ilmenite-type NiMnO<sub>3</sub> (R-3); r2SCAN+rVV10; highest hole effective mass in any crystal direction: 7.54 m_e; splitting between the top two valence bands at the VBM: 0.10 eV; minimum CB to CB+1 separation ΔE<sub>min</sub> around the CBM: 0.11 eV; minimum splitting between the top two valence bands near the VBM: 0.00 eV